We ran DD-PBE0 on HSE06 geometries on the Mn_{Ga}–V_{N} complex in gallium nitride (GaN) (charge +2, spin 3/2, about Cs symmetry, nucleus: Ga with 4 N at 1.93 to 1.95 Å, 3.24 Å from the atom with the most spin, mean of 2 alike) (remark: may be spin-contaminated) and found that its nuclear quadrupole coupling constant (NQCC) of gallium-69 is -6.59 MHz and its N↑ − N↓ in the atom's Voronoi cell is 0.014 electrons.
When interstitial H near the Ge(001)/HfO₂ interface (3.8 Å into the amorphous HfO2 from interface 1, the upper (001) face of Ge against HfO2, bonded to 1 O at charge +1, bonded to 3 Hf at charge -1) is calculated with HSE06 (remark: one site in one model; its depth differs with its charge), the spin-only total magnetic moment of the supercell, charge state +1 is 0.00 μ_B, the nearest-neighbour distance of the H atom (H–O), q = +1 is 0.964 Å and the atomic charge of H in the intrinsic atomic orbital basis, charge state +1 is 0.38 e.
When an O atom (bonded to 3 In and 1 Zn; 3.25 Å from the defect) at interstitial H (charge +1; as a hydroxyl; nearest metals Zn at 2.4 Å, Zn at 2.4 Å, Zn at 2.5 Å, Zn at 2.6 Å and In at 2.8 Å) in amorphous In-Zn-O with In:Zn = 1:2 is calculated with HSE06 on r2SCAN geometries (remark: such values missed their lab check; a learned potential made the glass), the NQCC C_Q for ¹⁷O is -2.31 MHz.
When rock-salt AlN co-doped with 12.5 at.% In and 12.5 at.% Gd (cation basis) (0 GPa, Al₃₆In₆Gd₆N₄₈ quasirandom supercell, single configuration) is calculated with r2SCAN+rVV10 (remark: not checked against measurements), the lattice constant a is 4.294 Å.
When the reaction Si-O + NH3 → Si-NH2 + H-O of one molecule with one Si-O bond in amorphous Zn2SiO4 (at one 1.6 Å bond picked for a low transition state, with the attacked Si bonded to 4 O, and the leaving O to 1 Si and 1 Zn at an angle of 109° to the bond, at the transition state) is calculated with r2SCAN+rVV10 (remark: a learned potential made the glass; other bonds change too; leaves out any barrier to the bond's final parting), the q_Bader(attacked Si) is 3.20 e, the net Bader charge on the departing O is -1.47 e, the QTAIM charge of the molecule's N atom is -1.36 e and the transferred-H Bader charge is 0.67 e.
When the Mg_{B}–O_{N} complex in hexagonal boron nitride (at the measured lattice, charge +1, spin 1/2, about Cs symmetry, nucleus: Mg with 1 O at 1.95 Å and 3 N at 1.95 to 2.12 Å, part of the defect, 1.95 Å from the atom with the most spin) is calculated with PBEsol on HSE06 geometries (remark: the isotropic part lacks core polarization), the isotropic hyperfine constant a(²⁵Mg) is 6.73 MHz and the axial component b of the ²⁵Mg hyperfine tensor (A_∥ = A_iso + 2b) is -0.61 MHz.
We ran r2SCAN ΔSCF on a Ga atom (with a share of the trapped electrons; neighbours O at 1.88, 1.98 and 2.03 Å; nearest metal Ga at 2.43 Å; 1.42 Å from the defect) at an O vacancy (charge 0; the missing O was bonded to 2 Ga and 1 Zn; nearest metals Ga at 1.4 Å, Ga at 1.7 Å, Zn at 2.3 Å, Ga at 3.1 Å and Ga at 3.1 Å) in amorphous Ga-Zn-O with Ga:Zn = 2:1 (remark: not checked against measurements; a learned potential made the glass) and found that its Ga 2p core-level binding energy shift relative to the Ga average in the defect-free film is 0.00 eV.
When InGaZnO₄:Te (R3m, 11.1% substitution on the Ga site, [Te] = 1.4×10²¹ cm⁻³) (crystalline, separate Ga and Zn layers, periodic dopants (q = 0, site sym. m), undoped r2SCAN cell, w/o SOC) is calculated with LAK on r2SCAN geometries (remark: not checked against measurements; another form is close in energy, and other methods may prefer it), the mean energy of the minority-spin Te p level in the conduction band (above the valence band edge) is 3.00 eV, the bottom of the minority-spin Te p level in the conduction band (above the valence band edge) is 2.84 eV, the top of the minority-spin Te p level in the conduction band (above the valence band edge) is 3.06 eV, the filling of the minority-spin Te p level in the conduction band is 0.0 % and the share on Te of the minority-spin Te p level in the conduction band is 45 %.
We ran r²SCAN on cation-codoped polar orthorhombic ZrO₂ containing Al (6.25% of cation sites) and Ta (6.25% of cation sites) (biaxially strained (-2%) (001) film, single Zr₂₈Al₂Ta₂O₆₄ SQS, coherent polarization reversal by exchange of the polar and nonpolar spacer layers) (remark: the same calculation in r2SCAN+rVV10 missed its lab check; real films switch at far lower fields) and found that its ideal coercive field from the steepest point of the switching energy profile, forward is 9.5 MV/cm and its intrinsic switching field from the maximum slope of the energy path, backward is 8.9 MV/cm.
When disorder due to antisite defects in cubic Al₂Sc (No. 227) (long-range order parameter S = 0.01, with 1 fully ordered and 0 fully disordered, static lattice, directionally averaged) is calculated with LDA + Kubo-Greenwood on PBEsol geometries (remark: not checked against measurements; the lattice partly rebuilt itself on relaxing; a cell changed shape, which a film might not allow), the residual resistivity ρ_0 is 136 μΩ-cm.
We ran HSE06 on r2SCAN geometries on magnesium interstitial at the 90° Shockley partial in cubic silicon (Si) (No. 227) (Burgers vector 1/6⟨112⟩, line along ⟨110⟩, glide plane (111), core structure: glide set, with the single-period reconstruction, one defect per 15.4 Å of line) (remark: the same calculation in r2SCAN missed its lab check; the clean core has a lower form, which was corrected for) and found that its dislocation binding energy for a Fermi level 0.1 eV above the valence band maximum, positive if attractive is 0.70 eV and its dislocation binding energy for a Fermi level 0.98 eV above the valence band maximum, positive if attractive is 1.18 eV.
We ran ωB97M-V/SMD//B3LYP-D4 on TS1 for HF cleavage of the Si-N bond in Si(NHSiH₃)(NH₂)₂-NH₂, a Si3N4 cluster model, in the presence of HCl in water (3 further explicit waters, etchant at 1 mol/L, its parts already together, associative path; at this point: Si-O forms) and found that its bond order (Wiberg) of the Si–N linkage to the departing fragment is 0.57, its partial charge on the central Si from IAO population analysis is 1.76 e, its charge of the departing N atom in the intrinsic atomic orbital basis is -0.79 e and its Wiberg bond order of the Si–O bond being formed is 0.13.
We ran HSE06 on r2SCAN geometries on an O atom (bonded to 1 In, 1 Ga and 1 Zn at 1.80 to 2.16 Å) in amorphous In-Ga-Zn oxide (In:Ga:Zn = 1:4:1) (defect-free, quenched sample 6) (remark: such values missed their lab check; a learned potential made the glass) and found that its NQCC C_Q for ¹⁷O is 4.77 MHz.
When Ga on As's site next to Zn on Ga's site in zinc-blende GaAs (F-43m) (charge 0, spin 1/2, about Cs symmetry, nucleus: As with 4 Ga at 2.46 to 2.48 Å, 3.77 Å from the atom with the most spin, mean of 2 alike) is calculated with r2SCAN on HSE06 geometries (remark: probably depends on the cell's size; the isotropic part lacks core polarization; in a test radical the isotropic part was over 25% off the all-electron value), the ⁷⁵As isotropic hfcc is 24.9 MHz and the ⁷⁵As dipolar hyperfine coupling A_dip (A∥ = A_iso + 2A_dip) is 11.4 MHz.
When Re on Si's site in 4H-SiC (P63mc) (4H polytype, charge +1, spin 1, on the quasi-cubic site of Si, about C3v symmetry, nucleus: C with 4 Si at 1.87 to 1.89 Å, 4.38 Å from the atom with the most spin, mean of 6 alike) is calculated with HSE06, the ¹³C isotropic hyperfine parameter a_iso is 1.29 MHz, the dipolar part of the ¹³C hyperfine interaction, (A∥ − A_iso)/2 is 0.37 MHz, the N↑ − N↓ in the atom's Voronoi cell is 0.004 electrons and the net p-electron spin within the atom's projector augmented-wave sphere is 0.002 electrons.
We ran r²SCAN on a Zn atom (bonded to 4 O; 3.32 Å from the defect) at an O vacancy with one H 3.9 Å away (charge -1; as H on metal; the missing O was bonded to 4 Zn; the metals nearest to the vacant site are Zn at 1.6 Å, Zn at 1.8 Å, Zn at 1.9 Å, Zn at 2.1 Å and Zn at 2.9 Å) in amorphous Ga-Zn-O with Ga:Zn = 1:2 (remark: such values missed their lab check; a learned potential made the glass; it may ionize in a larger cell; metals trap two of the electrons, and in HSE06 such forms are almost never as stable as charge +1; the sign means little, as η is near 1) and found that its ⁶⁷Zn NMR quadrupolar coupling parameter C_Q is 30.9 MHz and its η (EFG) is 0.90.
When H₃O⁺-mediated hydrolytic cleavage of the Si–Si bond in the silicon model cluster Si(SiH₃)₂F-SiH₃ in aqueous acid (with 3 extra explicit water molecules and 1 M etchant, via an associative route) is calculated with LC-ωPBE-D3(BJ)/SMD//B3LYP-D4 (remark: this method missed its lab check; the change with temperature is unreliable; probably too high, as the hydronium must stay beside the bond), the log10 k (Eyring, per bond, k in s⁻¹, 80 °C, 1 M etchant) is -15.1 and the log10 k (Eyring, per bond, k in s⁻¹, 160 °C, 1 M etchant) is -12.0.
We ran r2SCAN molecular dynamics on one impact of a neutral 50 eV Ar atom on fluorinated monoclinic HfO2(-111), with 18.3 F per nm², after adding 6.1 HF per nm² (normal impact, aimed 0.1 Å from the top Hf atom, perpendicular distances of the path 1.11 Å to F 1.6 Å above the top and 1.72 Å to F 1.2 Å above the top, slab temperature 0 K, depth zero at the host's highest atom, positive into the slab, negative above) (remark: the total energy wasn't well conserved; one trajectory, not a mean) and found that its slab kinetic energy at 27.4 fs is 23.58 eV, its slab kinetic energy at 37.3 fs is 27.94 eV, its slab kinetic energy at 46 fs is 27.30 eV, its slab kinetic energy at 54.6 fs is 28.22 eV, its slab kinetic energy at 62.9 fs is 27.04 eV and its slab kinetic energy at 103.2 fs is 18.69 eV.
We ran RPBE on r2SCAN+rVV10 geometries on FE Hf₀.₅Zr₀.₅O₂(111) (Pca2_1) between (111)-oriented platinum plates with no voltage across them (6 cation planes thick, ordered alloy, fcc Pt strained to fit the film, abrupt single-domain model, polarization counted from cubic fluorite, polarized from bottom to top, with one O vacancy just under cation plane 3 from the bottom (by its place in the cubic fluorite), on a site that is threefold in the bulk, one per 45 Å², neutral cell) (remark: not checked against measurements; an electrode reconstructed; includes a local reversal of the film's polarization; the defect may be spread over several sites; includes a change in the film far from the defect; includes a slide or shear of the stack; includes the electrode's rearranging) and found that its uncorrected vacancy formation energy referenced to O₂ at 0 K is 3.63 eV.
When the reaction Ni(cyclo[C(CHCH3)CHCHCHCH])(EtCp)* → Ni(EtCp)* + cyclo[C(CHCH3)CHCHCHCH]* on Al-terminated Ni2Al3(10-11) is calculated with harmonic transition-state theory on optB88-vdW//rev-vdW-DF2 (remark: the same calculation in rev-vdW-DF2 missed its lab check on barriers), the log10 of the forward rate coefficient in s⁻¹ at 200 °C is 9.4, the log10 of the forward rate coefficient in s⁻¹ at 300 °C is 10.0, the log10 of the forward rate coefficient in s⁻¹ at 400 °C is 10.4 and the common logarithm of the rate constant of the back reaction in s⁻¹ per site, at 300 °C and unit coverages is 3.2.
We ran BEEF-vdW + harmonic transition-state theory on rescaled rev-vdW-DF2 geometries and vibrations on out-diffusion of F at the C54-TiSi₂(131) surface terminated by both Si and Ti (axes a < b < c, the most weakly bound atom of an adsorbed layer of 9.5 F atoms/nm² (7 per cell), with the others left on the surface, from its most stable site up to 2.15 Å deep to that on the surface) (remark: not checked against measurements; metastable, as a structure with a displaced host atom lies over 1 eV lower; rough, as the saddle is mainly a motion of other atoms; the saddle leads to a state with another adatom moved) and found that its lg(k/s⁻¹) at 200 °C is 12.5, its lg(k/s⁻¹) at 300 °C is 12.6 and its lg(k/s⁻¹) at 400 °C is 12.6.
We ran r²SCAN on an O atom (bonded to 1 In and 2 Ga at 1.85 to 2.10 Å) (the lower in coupling of 2 such) in amorphous In-Ga-O with In:Ga = 1:2 (pristine structure from quench run 8) (remark: such values missed their lab check; a learned potential made the glass) and found that its NQCC C_Q for ¹⁷O is 4.53 MHz and its η (EFG) is 0.78.
We ran HSE06 on Arᵢ in HZO (HfZrO₄) (No. 2) (ordered alloy) (remark: the carriers may be the host's own; a lower state may be missing; the host's gap may be too narrow; this method missed its lab check) and found that its transition level (+2/0) above E_v is 1.70 eV and its transition level (+2/0) below E_c is 3.75 eV.
We ran RPBE//rev-vdW-DF2 on Al(CH3CH(CH2)CH3)(iPr-amd) adsorbed on Al/Cu-terminated η2-CuAl(001) (axes b < c < a) (iPr-amd: N,N'-diisopropylacetamidinate) (remark: the same calculation in rev-vdW-DF2 missed its lab check) and found that its E_f (vs. Al(s), CH₄(g), NH₃(g), H₂(g)) is 11.12 eV.
We ran rev-vdW-DF2 on the surface reaction CH₂C(O)CHC(CH₂)O(ads) + O(ads) → CH₂C(O)CHC(CH)O(ads) + OH(ads) on Rh(100) (remark: not checked against measurements) and found that its reaction energy at infinite separation of the adsorbed species is 0.21 eV.
When V_O near the SiO₂/GaN(1-100) interface (2-coordinated site (all Si) in amorphous SiO₂, 2.3 Å away from interface 1) is calculated with r²SCAN (remark: one site in one model; the same calculation in HSE06 missed its lab check), the ε(+2/0) − E_VBM, GaN is 0.84 eV.
We ran r²SCAN on silver interstitial in amorphous Si₃N₄ (charge state +2, averaged over the lowest-energy site in each cell) (remark: a learned potential made the glass; charge or spin leaves the guest in some cells; the guest binds to a flaw of the glass in some cells) and found that its atoms-in-molecules (AIM) charge on Ag is 0.68 e and its total spin moment M_tot is 1 μ_B.
We ran PBEsol ΔSCF on HSE06 geometries on an O atom (bonded to 2 Si at 1.60 to 1.64 Å with an angle of 142°; 2.7 Å from the defect's centre; 1.7 Å into the Si from the interface) at interstitial O (charge 0; 0.1 Å into the Si from the interface) in a stack of SiO₂/Si(001) under 1.5% biaxial compressive strain (remark: atoms' shifts narrowly missed their lab check; one small model of the interface; includes this model's interface dipole) and found that its O 1s core-level shift with respect to the mean binding energy in the interior of a-SiO₂ without the defect is -1.32 eV, its initial-state (IS) core-level shift ΔE_IS of O 1s, with the mean binding energy inside the defect-free amorphous SiO₂ taken as zero is -0.05 eV and its final-state contribution to the O 1s core-level shift relative to the mean line inside defect-free amorphous SiO₂ is -1.27 eV.
We ran rev-vdW-DF2 on CoH(PF₃)₄ on the Co/Si-terminated CoSi(100) surface at an initial Si adatom coverage of 14.1 nm⁻² (periodic surface cell of 1.56 square nanometres) (remark: this method missed its lab check on clean surfaces) and found that its E_ad (negative = bound) is -0.65 eV and its adsorption energy penalty vs. the clean surface (positive = weaker binding) is 0.07 eV.
When a Ga atom (bonded to 4 O; 2.39 Å from the defect) at interstitial H (charge -1; as a hydroxyl; nearest metals Ga at 2.4 Å, Ga at 2.6 Å, Zn at 2.6 Å, Ga at 2.7 Å and Zn at 2.9 Å) in amorphous Ga-Zn oxide (Ga:Zn = 5:1) is calculated with HSE06 on r2SCAN geometries (remark: such values missed their lab check; a learned potential made the glass; metals trap two of the electrons; includes a lasting rearrangement of the glass), the quadrupole interaction constant C_Q of the ⁷¹Ga nucleus is 15.1 MHz.
When the F_{O}–Zr_{La} complex in hexagonal lanthanum oxide (charge +1, spin 1/2, on the O site with 6 La at a mean 2.73 Å, about C1 symmetry, nucleus: La with 7 O at 2.37 to 2.97 Å, 3.57 Å from the atom with the most spin) is calculated with DD-PBE0 on HSE06 geometries (remark: hardly checked against measurements for such a metal; the isotropic part lacks core polarization), the A_iso(¹³⁹La) is -7.81 MHz and the lanthanum-139 axial hyperfine parameter b (with A∥ = a + 2b) is 5.07 MHz.
When Zn_{Y} in cubic yttrium oxide (Y site, CN = 6 (O), d_avg = 2.28 Å, M = 3 μB (q = +2), 2 μB (q = +1), metastable at q = +1) is calculated with DD-r2SCAN (remark: the same atoms are lower as another defect; the spin is unsure; such values missed their lab check), the photon energy of vertical emission on electron capture at charge +2, if radiative is 4.22 eV.